DFT results

PBE gives Li5CdGeBi (R3m) a net magnetic moment μ of 0.00 Bohr magnetons per atom.

r2SCAN predicts that lithium hexafluoroniobate (#148) has a D_calc of 3.33 g/cm3, a decomposition energy ΔE_d (compound minus competing phases) of -84 meV/atom and a cohesive energy of the solid of 5.04 eV per atom.

r²SCAN+rVV10 predicts that Ba3P14 (P-3) has a ΔE_f of -0.54 eV per atom.

PBEsol gives CrBe4Al (#156) (remark: the magnetic order is undecided) a net magnetic moment μ of 0.14 Bohr magnetons per atom.